According to r²SCAN+rVV10 with HSE06 band edges, antisite Cd on the Te sublattice in tetragonal ordered Mg0.25Cd0.75Te [I-42m] (remark: further charges may be stable) has a (2+/0) level relative to the valence band maximum of 1.04 eV, a (2+/0) level's depth below the conduction band minimum of 0.97 eV, a (0/−) level relative to the valence band maximum of 1.91 eV and a (0/−) level's depth below the conduction band minimum of 0.10 eV.